Computed values

monoclinic hafnium(IV) oxide (P2_1/c, No. 14), substitutional Br on the O site (BrO), on the O site with 3 Hf neighbours at a mean 2.08 Å, net spin 0 μB at charge +3 and 1 μB at charge +2 by HSE (remark: it has rearranged away from the named sites; one charge is never the lowest (negative U)) -> total mass-weighted distortion ΔQ (+3/+2) 6.84 amu^½ Å, largest atom displacement on changing charge state, +3/+2 0.55 angstrom